- Cu3Sn(PO4)4 [Pm]: DFT (r2SCAN) main component Vzz of the EFG tensor at Sn 12.9 ×10²¹ V/m², electric field gradient asymmetry η at the tin nucleus 0.04
- rhombohedral AuPtPdB [R3m]: DFT (r2SCAN) main component Vzz of the EFG tensor at Pd -5.47 ×10²¹ V/m², electric field gradient asymmetry η at the palladium nucleus 0.00, magnitude of e²qQ/h at the Pd site 87.4 MHz, highest ν_NQR(Pd) 26.2 MHz, main component Vzz of the EFG tensor at B 0.77 ×10²¹ V/m², electric field gradient asymmetry η at the boron nucleus 0.00
- tetragonal NbTi4SiSb2 [I4/mcm]: DFT (r2SCAN) main component Vzz of the EFG tensor at Ti 0.88 ×10²¹ V/m², electric field gradient asymmetry η at the titanium nucleus 0.58, magnitude of e²qQ/h at the Ti site 5.28 MHz, highest ν_NQR(Ti) 1.09 MHz, main component Vzz of the EFG tensor at Si 3.91 ×10²¹ V/m², electric field gradient asymmetry η at the silicon nucleus 0.00
- monoclinic Ga2Ba2Ge2P [C2/m]: DFT (r2SCAN) main component Vzz of the EFG tensor at Ba 11.1 ×10²¹ V/m², electric field gradient asymmetry η at the barium nucleus 0.07, magnitude of e²qQ/h at the Ba site 63.4 MHz, highest ν_NQR(Ba) 31.7 MHz, main component Vzz of the EFG tensor at Ga -4.41 ×10²¹ V/m², electric field gradient asymmetry η at the gallium nucleus 0.87
- La5Zr3N8 [R-3m]: DFT (r2SCAN) main component Vzz of the EFG tensor at Zr 5.08 ×10²¹ V/m², electric field gradient asymmetry η at the zirconium nucleus 0.42, magnitude of e²qQ/h at the Zr site 21.6 MHz, highest ν_NQR(Zr) 6.28 MHz
- hexagonal AlW2TiC2 [P6_3/mmc]: DFT (r2SCAN) main component Vzz of the EFG tensor at Al -4.04 ×10²¹ V/m², electric field gradient asymmetry η at the aluminum nucleus 0.00, magnitude of e²qQ/h at the Al site 14.3 MHz, highest ν_NQR(Al) 4.30 MHz, main component Vzz of the EFG tensor at C -0.35 ×10²¹ V/m², electric field gradient asymmetry η at the carbon nucleus 0.00
- orthorhombic Zr3Mg2Sc3 [Immm]: DFT (r2SCAN) main component Vzz of the EFG tensor at Mg -0.49 ×10²¹ V/m², electric field gradient asymmetry η at the magnesium nucleus 0.05, magnitude of e²qQ/h at the Mg site 2.37 MHz, highest ν_NQR(Mg) 0.710 MHz
- Y6Ge2PS3 [C2/m]: DFT (r2SCAN) main component Vzz of the EFG tensor at Ge 0.55 ×10²¹ V/m², electric field gradient asymmetry η at the germanium nucleus 0.39, magnitude of e²qQ/h at the Ge site 2.59 MHz, highest ν_NQR(Ge) 0.426 MHz, main component Vzz of the EFG tensor at P 0.88 ×10²¹ V/m², electric field gradient asymmetry η at the phosphorus nucleus 0.74